Simulation summary

HSE06 on r²SCAN geometries gives an In atom (neighbours O at 2.11, 2.18, 2.20, 2.21, 2.33 and 2.49 Å; nearest metal Ga at 3.11 Å; 4.25 Å from the defect) at an O vacancy holding one H (charge 0; as H on metal; the missing O was bonded to 2 In and 1 Ga; nearest metals Ga at 1.9 Å, In at 2.3 Å, Zn at 2.7 Å, In at 2.7 Å and In at 3.6 Å) in a-InGaZnO4 obtained at a quenching rate of 270 K ps⁻¹ (remark: a learned potential made the glass; it may ionize in a larger cell; this form is never the stable one in HSE06) a s-orbital spin population in the atom's PAW sphere of 0.007 electrons, a p-orbital spin population in the atom's PAW sphere of 0.002 electrons and a local d spin magnetization in the PAW sphere of 0.000 electrons. LAK on r²SCAN geometries predicts that a Zn atom (with a share of the trapped electrons; neighbours O at 2.01, 2.07 and 2.09 Å; nearest metal Zn at 2.61 Å; 1.6 Å from the defect) at an O vacancy (charge 0; the missing O was bonded to 4 Zn; nearest metals Zn at 1.6 Å, Zn at 1.7 Å, Zn at 1.8 Å, Zn at 2.0 Å and Zn at 3.4 Å) in amorphous In-Zn-O with In:Zn = 1:5 (remark: such values missed their lab check; a learned potential made the glass) has a ⁶⁷Zn NMR quadrupolar coupling parameter C_Q of -12.5 MHz and a η (EFG) of 0.17. GGA-PBEsol predicts that a 5-atom Ti cluster on Rh(111) (lowest form found, unreacted with the surface) (remark: the same calculation in r2SCAN+rVV10 missed its lab check; a larger cell may hold a lower, longer shape) has an E_b = [n E_adatom/slab − E_cluster/slab − (n − 1) E_slab]/n of -0.41 eV, a binding energy of one atom to the rest of the adsorbed cluster, relative to an isolated adatom (positive if bound) of -0.85 eV, an E_f/atom, referenced to the bulk metal of -0.86 eV and an E_b/n relative to isolated gas-phase atoms (positive = bound) of 6.68 eV. HSE06 ΔSCF on r²SCAN+rVV10 geometries gives a surface Hf atom (bonded to 6 O and H; 1.0 Å below the adsorbate-free surface's top heavy atom) beside reacted SiHMe3 (split into C3H9Si (on Hf and O) and H (on Hf)) on bare (001) surface of monoclinic HfO2 (areal coverage of 0.95 per square nanometer) (remark: its lab check passed, but had no case like this; the surface is metastable, as it has a lower form; other products may be lower; less sure for a transition metal in a compound) a binding energy offset of the hafnium 4f7/2 photoemission peak from the substrate's own peak of -0.26 eV. GGA-PBEsol predicts that the band of the Si-O stretch of OH bonded to Si (mixed with the bend of OH bonded to Si; motion of the slab's own bonds; 6 modes per cell) at the reacting site before the step Mo(CO)6 → Mo(CO)5* + CO on α-cristobalite SiO2(101) with 4.9 single silanols per nm² (1.6 nm² cell) (remark: such values missed their lab check in r2SCAN+rVV10) has a harmonic vibrational frequency (intensity-weighted average) of 905 cm-1. r²SCAN+rVV10 gives the reaction I* + H* → HI(g) (recombinative desorption) at facing atoms of two dimer rows (Ge-I and Ge-H) on otherwise unpassivated Si(001)-(2×1) (2.36 nm² simulation cell) (remark: this method missed its lab check on barriers; a state with two lone dangling bonds may have a lower, spin-polarized form; no saddle was found) a reaction barrier of 2.14 eV. HSE06-D3(BJ)//r²SCAN+rVV10 gives the etch step (*N)3SiF + H(g) → (*N)2SiHF + *N• (H• breaking the Si-N back bond, from the Si side) on amorphous Si3N4 terminated with 4.3 F atoms and 4.3 NH groups per nm² (Si site with starting neighbours F 1.58 Å, N 1.73 Å, N 1.77 Å, N 1.80 Å, the 1.80 Å bond being cleaved, cell area 1.16 nm²) (remark: this method missed its lab check on barriers; a lower path may exist; its edge-sharing tetrahedra may be unusually reactive; one patch of a glass that a learned potential made; one site of one small amorphous model; semilocal DFT tends to lower or remove radicals' barriers; the surface is metastable, as it has a lower form) an E(TS) − E(adsorbed reactants) of 0.48 eV, a ΔE‡ measured from the separated reactants of 0.51 eV, an E_a (reverse) of 0.91 eV and an effective activation energy E_a,eff (greatest rise from any state to any later state) of 0.51 eV. PBE0-D3(BJ)/SMD//B3LYP-D4 with no outer waters gives the aqueous equilibrium [Ce(H2O)8]³⁺ + H2NSO3⁻ ⇌ [Ce(H2NSO3)(H2O)8]²⁺ (ligand, in any protonation state: sulfamate) (remark: the same calculation in ωB97M-V/SMD missed its lab check; the method's mean absolute error on like measurements is 10.0 log units) a log10 of the complex formation constant at 25 °C of 1.5. HSE06 on r²SCAN+rVV10 geometries gives rock salt-type ZnO:Li,Al (25% Li, 25% Al, relative to all cations) (zero external stress, random alloy modelled by one Zn24Li12Al12O48 SQS) (remark: this method missed its lab check) a calculated band gap (counting any defect levels) of 4.17 eV. r2SCAN meta-GGA predicts that the (110) surface of Si [Fd-3m] (19.2 Å slab, with a stepped cut in a cell of 7.69 × 10.88 Å, on one of the slab's two faces, for the Si atom 0.44 Å below the outermost atom) (remark: the clean faces are a reconstruction, which may need heat to form) has a q_Bader (lower of 2 distinct values) of -0.25 e, a q_Bader (higher of 2 distinct values) of -0.23 e, a shortest silicon–silicon separation, lesser of 2 distinct values of 2.293 Å and a d_min(Si-Si), higher of 2 distinct values of 2.295 Å. r²SCAN on HSE06 geometries gives Zn on Al's site next to Zn on Al's site in wurtzite AlN [P63mc] (charge 0, spin 1, about Cs symmetry, nucleus: Al with 4 N at 1.87 to 1.90 Å, 1.87 Å from the atom with the most spin, mean of 2 alike) (remark: sensitive to the k-mesh) a ²⁷Al quadrupolar coupling constant of 4.15 MHz and a Voronoi spin population of the atom of -0.003 electrons. harmonic transition-state theory on RPBE//rev-vdW-DF2 predicts that the reaction Al(C2H5)2(acac)* → Al(C2H5)2* + acac* on Al/Cu-terminated θ-CuAl2(101) (acac: acetylacetonate) (remark: the barrier may be far too high, as the path may not begin at the reactant's lowest pose; DFT didn't follow the whole path) has a log10 of the reverse reaction rate per site in s⁻¹ at unit coverages and 300 °C of 4.7 and a log10 of the probability of reaction per surface impingement from the gas at 300 °C of -17.0. DD-PBE0 on HSE06 geometries predicts that C on Si's site next to F on C's site in 4H-SiC [P63mc] (4H polytype, charge +2, spin 1/2, on the hexagonal site of Si and the quasi-cubic site of C, about Cs symmetry, nucleus: C with 4 Si at 1.88 to 1.89 Å, 4.42 Å from the atom with the most spin, mean of 2 alike) has an isotropic ¹³C hyperfine coupling constant of 22.8 MHz, a ¹³C anisotropic hyperfine parameter b (A∥ = a + 2b) of 1.46 MHz and a Voronoi spin population of the atom of 0.017 electrons. r2SCAN meta-GGA gives an O atom (bonded to 1 In and 3 Zn at 1.94 to 2.15 Å) in amorphous In-Zn-O with In:Zn = 1:3 (non-defective cell, melt-quench realization 7) (remark: such values missed their lab check; a learned potential made the glass) a ¹⁷O quadrupole coupling constant (C_Q) of -1.60 MHz and a η (EFG) of 0.65. TASK on r²SCAN+rVV10 geometries predicts that 2H-MoSe2 (P63/mmc) with Sb on 1% of the Se sites (3.2×10²⁰ cm⁻³) (bulk layered crystal, periodic array of neutral dopants, at the undoped r2SCAN+rVV10 lattice, no spin-orbit coupling) (remark: not checked against measurements) has an E_c(0.25 of K→H) − E_CBM in the undoped host of 0.032 eV, a doped-minus-undoped energy of the conduction valley at 0.25 of the way from K to H relative to the conduction band edge of 0.011 eV, an energy of the K valence-band valley below the valence-band maximum in the undoped host of 0.330 eV and a doping-induced change in the energy separation between the valence band maximum and the valence valley at K of -0.079 eV. HSE06 hybrid DFT predicts that interstitial-type O defect near the boundary of non-crystalline HfO2 on non-crystalline SiO2 (5.0 Å into amorphous SiO2 from interface 1, bonded to 1 O + 1 Si at charge 0 and to 2 Si at charge -2) (remark: one site in one model; a metastable level; this method missed its lab check; includes rebonding) has a vertical transition level relative to the a-HfO2 valence band maximum, q = -2 → -1 of 1.53 eV, a structural relaxation energy after vertical charging, q = -2 to q = -1 of 1.97 eV and a ΔQ = (Σ m_i ΔR_i²)^½ between charge states -1 and -2 of 7.8 amu^½ Å. r²SCAN+rVV10 gives the band of the Ir-C stretch of CH2 bonded to C and Ir (2 modes per cell) at the reacting site after the step ZnEt* → Zn* + Et* (earlier: ZnEt2 dissociates at its bond to Et) on bare Ir(111) (1.0 nm² cell) (remark: the product may have lower forms) an average length of the stretching bonds of 2.130 Å. HSE06 hybrid DFT predicts that an O vacancy near the interface of Al2O3 on In-terminated InAs(001) (1.8 Å into the amorphous Al2O3 from interface 2, the lower cation-terminated (001) face of InAs against Al2O3, at a site bonded to 3 Al, Fermi level at the VBM of InAs, against O2 molecules) (remark: one site in one model; not checked against measurements) has a formation energy, charge state 0 of 5.91 eV. LC-ωPBE-D3(BJ)/SMD//B3LYP-D4 predicts that the aqueous oxidation of the Si-Si bond of Si(OH)3-SiH2F (a cluster model of silicon) by H2O2 (3 further explicit waters, etchant at 1 mol/L, multistep oxidation) (remark: this method missed its lab check; the change with temperature is unreliable) has a log10 of the pseudo-first-order Eyring rate constant per bond in s⁻¹ at 80 °C and 1 mol/L etchant of -0.7. HSE06 hybrid DFT predicts that Fe substituting for Ga adjacent to S substituting for N in wurtzite GaN [P6_3mc] (charge 0, spin 2, about Cs symmetry, nucleus: Ga with 4 N at 1.95 to 1.96 Å, 4.76 Å from the atom with the most spin) (remark: the isotropic part lacks core polarization) has a smallest-magnitude principal value of the ⁶⁹Ga hyperfine tensor of 8.58 MHz, an intermediate-magnitude principal value of the ⁶⁹Ga hyperfine tensor of 8.58 MHz and a largest-magnitude principal value of the ⁶⁹Ga hyperfine tensor of 11.0 MHz. LAK on r²SCAN geometries predicts that the F-43m phase of ZnSe with I-for-Se substitution at 6.25% of the Se positions (doping level 1.4×10²¹ cm⁻³) (periodically doped with neutral impurities, r2SCAN cell parameters from before doping, excluding SOC) (remark: the same calculation in HSE06 missed its lab check; the sampled k-points may miss some valleys) has a Fermi level position above the VBM of 3.569 eV, a shift of the absorption edge to higher energy of 1.392 eV, an electron effective mass from the plasma frequency of 0.412 m0 and a bare plasma energy of 2.15 eV. r2SCAN meta-GGA gives Nd-substituted polar orthorhombic ZrO2 with Nd on 6.25% of cation sites and 1.56% of the O sites vacant to compensate it (one Zr30Nd2O63 quasi-random supercell as a single-domain (111) film, equibiaxial strain of -2%, Voigt axes set with 1 on the long axis and 3 on the polarization vector counted from the fluorite structure) (remark: not checked against measurements) a 31 component of the piezoelectric stress tensor e of -0.97 C/m2, a 32 component of the piezoelectric stress tensor e of -1.91 C/m2, a 15 component of the piezoelectric stress tensor e of 0.05 C/m2 and a 24 component of the piezoelectric stress tensor e of 0.76 C/m2. ωB97M-V/C-PCM//B3LYP-D4 gives the oxidation reaction between H2O2(aq) and the silicon-carbon bond of Si(OH)2F-CH3 (cluster representation of a low-permittivity organosilicate) (3 additional explicit waters, etchant concentration 1 mol L⁻¹, via a stepwise oxidation mechanism, not the lowest route located) (remark: this method missed its lab check; probably too high, as this functional overestimates saddles with a long O-O bond) a ΔG‡ at 25 °C (maximum rise in G from the reactants or any prior minimum) of 163.2 kJ/mol. optB86b-vdW predicts that ML PtSe2 atop polar ML CuInP2Se6 (√3×√3 PtSe2 on the Cu side of the 1×1 polar layer, rotated 30°, polar layer strained to match and polarized toward the interface) (remark: not checked against measurements; sensitive to the choice of valence shells) has a layer-layer binding energy of 22.97 meV Å⁻² and a distance from the top atomic plane of the lower layer to the bottom atomic plane of the upper layer of 3.010 Å.